PET-OMat-S (machine-learned potential) run on CoSe₂(0 0 1) surface [Fd3̄m], film thickness 7.2 Å finished: specific surface energy = 0.39 J/m2
DFT (LDA) run on LiAlSe2 [Pna21], neutral Al vacancy, 32-atom cell, from the pure elements (remark: doubtful: it includes the strain energy of another functional's geometry) finished: formation enthalpy = 5.41 eV
DFT-PBEsol run on D019 Ti₃In [P6₃/mmc] finished: density of states within about 0.4 eV of the Fermi energy = 1.243 states/eV per atom
DFT-PBEsol run on Cs₂RbAsF₆(1 1 0) surface [Fm3̄m], film thickness 6.6 Å finished: ionization potential (IP) = 5.05 eV
r²SCAN+D3(BJ) run on Be₂Cl₃I [Cm], neutral missing Cl atom (site 1 of 3), supercell size: 36 atoms finished: net spin magnetization integrated over the cell = 1 μB, maximum local spin moment = 0.150 μB
hybrid DFT (HSE06) run on CaPt4Al6 [P-6m2] finished: density of states within about 0.4 eV of the Fermi energy = 0.296 states/eV per atom
DFT-PBEsol run on orthorhombic Cu2GeSe3 [Imm2], Li substituting for Ge, 1 in 5 (remark: doubtful: it relaxed to a cell whose proportions differ from the given one's by over 8%) finished: density of states within about 0.4 eV of the Fermi energy = 0.358 states/eV per atom
DFT (r2SCAN) run on MgMnSe₂O₈ [I4̄m2], neutral Mg on the Se site (site 2 of 2), vs. pure elements, 36 atoms/cell finished: formation enthalpy = -1.47 eV